Simulation summary

Q: What does HSE give for ThCu₂As₂ [P3̄m1, #164]?
A: The formation energy from the elements is -0.80 eV atom⁻¹.

Task: estimate the r²SCAN result for TlAg(CN)2 [P4/mmm].
Answer: formation energy from the elements 0.34 eV atom⁻¹

Task: estimate the r²SCAN+rVV10 result for InGaS3 [P-3m1].
Answer: formation energy from the elements -0.77 eV atom⁻¹

Q: What does r²SCAN give for MoTc₂PH₂ [P6̄m2, #187]?
A: The formation energy from the elements is -0.27 eV atom⁻¹.

Q: What does rev-vdW-DF2 give for Lu2NCl2 [P-3m1]?
A: The formation energy from the elements is -2.12 eV atom⁻¹.

Q: What does r²SCAN give for MgWP2 [P63/mmc]?
A: The formation energy from the elements is -0.57 eV atom⁻¹.

Task: estimate the r²SCAN result for Ca₅Mg₂F₁₂ [P1̄, #2].
Answer: formation energy from the elements -3.83 eV atom⁻¹

Q: What does r²SCAN give for Ca4BN3H2 [R-3m]?
A: The formation energy from the elements is -1.05 eV atom⁻¹.

Task: estimate the r²SCAN result for Na₈Pd₃As [R3m, #160].
Answer: formation energy from the elements -0.18 eV atom⁻¹

Q: What does r²SCAN+rVV10 give for RbRhAs [P4/nmm]?
A: The formation energy from the elements is -0.58 eV atom⁻¹.

Task: estimate the r²SCAN+rVV10 result for K₂TiOS₂ [C2/c, #15].
Answer: formation energy from the elements -1.99 eV atom⁻¹

Task: estimate the rev-vdW-DF2 result for Sc₂PCl₂ [P3̄m1, #164].
Answer: formation energy from the elements -2.01 eV atom⁻¹

Q: What does r²SCAN give for Lu₂ZrH₂O₄ [I4/mmm, #139]?
A: The formation energy from the elements is -2.81 eV atom⁻¹.

Q: What does r²SCAN give for FrUTaO₆ [P4₁, #76] (ISPIN = 1)?
A: The formation energy from the elements is -3.08 eV atom⁻¹.

Task: estimate the GGA-PBEsol result for ScRh₂Pb [Fm3̄m, #225].
Answer: formation energy from the elements -0.59 eV atom⁻¹

Task: estimate the r²SCAN result for SrSn₂P₂ [R3̄m, #166].
Answer: formation energy from the elements -0.60 eV atom⁻¹